DFT results

Formula	Space group	System	Functional	Remark	Result
SrCu2O2	I41/amd	B substituting for Cu, 5% B	DFT-r2SCAN	-	average distance from the impurity site to the 2 nearest atoms 1.391 Å; relative change in mean atomic volume -0.633 %
monoclinic KAsSe2	Cc, No. 9	iodine incorporated on the selenium sublattice (I_Se) (site 2 of 4), 1 in 16	DFT-PBEsol	doubtful: the result may have an error that comes from the set-up or the analysis	average distance from the impurity site to the 2 nearest atoms 3.062 Å
3R-CuLaO2	-	phosphorus incorporated on the copper sublattice (P_Cu), 1 in 8	DFT-HSE06	-	average distance from the impurity site to the 2 nearest atoms 1.618 Å; relative change in mean atomic volume -2.111 %
trigonal TiSi3O8	P3, No. 143	sulfur incorporated on the oxygen sublattice (S_O) (site 3 of 4), 1 in 24	DFT-r2SCAN	-	average distance from the impurity site to the 2 nearest atoms 2.210 Å; relative change in mean atomic volume -2.473 %